Calculated properties

triclinic Mg1 O4 V2 (P1); r²SCAN+U; closest V–O contact distance: 1.89 Å; closest Mg–O contact distance: 1.96 Å
orthorhombic Mg1 Rh6 Sc5 (Immm); r2SCAN meta-GGA; unscreened Drude plasma frequency ħω_p: 4.41 eV; smallest principal value of unscreened ħω_p: 4.24 eV; lowest plasmon frequency: 10.91 eV; −Re(ε)/Im(ε) at a wavelength of 633 nm: 0.61; solar absorptivity of the opaque material: 40 %; visible light transmittance of a 10 nm film: 42 %
orthorhombic Ba2 Cu3 Pd1 (Fmmm); r2SCAN meta-GGA; spectral reflectance R(λ) at 450 nm: 48 %; spectral reflectance R(λ) at 550 nm: 44 %; spectral reflectance R(λ) at 633 nm: 46 %; spectral reflectance R(λ) at 650 nm: 46 %
trigonal F6 Ge1 Zn2 (P-31m); r2SCAN meta-GGA; m*_DOS (electrons): 0.65 m₀; conduction-band effective DOS at 300 K: 1.3e+19 cm⁻³; energy separation to the next conduction band: 2.02 eV; hole eff. mass: 1.2 m₀; m*_DOS,h: 1.9 m₀; 300 K effective density of valence-band states NV: 6.4e+19 cm⁻³
Ba2Ni7F18 (P-1); r²SCAN+U; Ba 5p electron count per atom (filled states): 6.0; centre of gravity of the occupied Ba 5p states with respect to the top of the valence band: -9.83 eV; Ni 3d electron count per atom (filled states): 8.1; centre of gravity of the occupied Ni 3d states with respect to the top of the valence band: -1.73 eV; F 2p electron count per atom (filled states): 5.8; centre of gravity of the occupied F 2p states with respect to the top of the valence band: -3.11 eV
trigonal Br6 Rb1 Y1 Zn1 (P312); r²SCAN+SOC; VB spin splitting: 22 meV; valence-band spin-splitting constant: 0.10 eV Å; SOC-induced conduction-band spin splitting: 0.00 meV
trigonal Al1 F6 In1 Mn1 (P312); r²SCAN+U; average volume of manganese atoms by Bader partitioning: 10.6 Å3; average volume of indium atoms by Bader partitioning: 31.1 Å3; average volume of aluminum atoms by Bader partitioning: 3.0 Å3; average volume of fluorine atoms by Bader partitioning: 15.8 Å3
orthorhombic As2 Cd1 Sr2 (Cmc21); r²SCAN+rVV10; B0: 45 GPa